Simulation summary

Crystal, Space group, Theory, Result
tetragonal Zn4SSe2Te, P-4m2, MACE-MPA-0+D3(BJ) (machine-learned potential), G_Hill 22.07 GPa; VRH Young's modulus 59.01 GPa; elastic constant C11 98.98 GPa; elastic constant C12 29.82 GPa; elastic constant C13 52.90 GPa; elastic constant C33 74.81 GPa
Sr2Zr3O8, C2/m, SevenNet-0+D3(BJ) (machine-learned potential), G_Hill 40.43 GPa; VRH Young's modulus 107.2 GPa; VRH Poisson's ratio 0.326; polycrystalline longitudinal elastic wave velocity vl 5.739 km s⁻¹; transverse sound velocity vt of the polycrystalline aggregate 2.918 km s⁻¹; Debye temperature from elastic constants 390.3 K